First-principles data

formula & symmetry & case & theory & result \\
\hline
Rb$_{3}$GdHf$_{2}$O$_{4}$N$_{2}$ & C2/m & - & DFT-r2SCAN & ρ$_{calc}$ 7.32 g/cc; energy relative to competing phases 77 meV per atom; cohesive energy of the solid 5.62 eV/atom \\
Ta4Mo2Re2O23 & R32 & - & G0W0 from r2SCAN & calculated E$_{g}$ (G0W0) 2.31 eV \\
Bi$_{2}$Ge$_{3}$Se$_{6}$ & Cm & - & r2SCAN+D4 & enthalpy of formation -0.3 eV/atom \\
Cs$_{6}$OTe & R$\bar{3}$m & - & r2SCAN+rVV10 & enthalpy of formation -0.9 eV/atom \\
CuBe$_{2}$GaTe$_{4}$ (copper beryllium gallium telluride) & I$\bar{4}$ & - & DFT-HSE06 & calculated minimum vertical gap between the valence and conduction bands 1.87 eV \\
BaPbO$_{2}$ (barium lead oxide) & P2$_{1}$/c & neutral vacancy on the Pb sublattice, Pb-rich & DFT-r2SCAN & formation enthalpy 4.2 eV \\
SrCa$_{3}$Se$_{2}$S$_{2}$ & I4/mmm & - & r2SCAN+rVV10 & total magnetic moment per atom 0.0 μ_B/atom \\
Zr$_{2}$FeNiSb$_{2}$ (zirconium iron nickel antimonide) & I$\bar{4}$2d & - & r2SCAN+rVV10 & ρ$_{calc}$ 8.02 g/cc; energy relative to competing phases -41 meV per atom; cohesive energy of the solid 5.26 eV/atom \\
Ni12Si3As & Im-3m & - & DFT-r2SCAN & volume 11 Å3/atom \\
Ca3Al2Hf2SiO12 & I4122 & - & DFT-r2SCAN & total magnetic moment per atom 0.0 μ_B/atom \\
VCoRu$_{3}$Al$_{3}$ intermetallic & R$\bar{3}$m & - & DFT-r2SCAN & volume 13 Å3/atom \\
spinel GaV2O4 & Fd-3m & - & DFT-PBEsol & ρ$_{calc}$ 5.48 g/cc; energy relative to competing phases 71 meV per atom; DOS(E$_{F}$) 0.45 per eV per atom \\
La$_{2}$Pt$_{6}$Si (lanthanum platinum silicide) & P$\bar{3}$m1 & - & DFT-r2SCAN & calculated energy band gap 0.0 eV \\
Cs$_{2}$Hf$_{4}$Ta$_{2}$N$_{9}$ (cesium hafnium tantalum nitride) & C2/m & - & r2SCAN+rVV10 & enthalpy of formation -1.5 eV/atom \\
Lu$_{2}$Ge$_{2}$O$_{7}$ (lutetium digermanate) & P2$_{1}$ & - & DFT-r2SCAN & ρ$_{calc}$ 8.36 g/cc; energy relative to competing phases 91 meV per atom; cohesive energy of the solid 6.04 eV/atom \\
BaSr$_{3}$Ni$_{4}$ intermetallic & P3m1 & interstitial H & DFT-r2SCAN & H–host binding energy for a single guest atom 0.50 eV; volume occupied by a single inserted H atom -15.7 Å^3; difference in total cell magnetic moment (with minus without one interstitial H atom) 0.63 Bohr magnetons \\